Computed values

Q: What does RPBE ΔSCF on r2SCAN+rVV10 geometries give for a surface Cu atom (bonded to 9 Cu, and to F of the adsorbate; 0.1 Å above the adsorbate-free surface's top heavy atom; one of 3 alike) beside intact adsorbed GeF4 on bare Cu(111) (coverage 1.14 per nm²) (remark: its lab check passed, but had no case like this; at best metastable, as a reacted form is lower)?
A: The EB(Cu 2p3/2) (EF = 0, calibrated to one experimental line) is 932.32 eV and the Cu 2p3/2 BE shift from the substrate signal is -0.49 eV.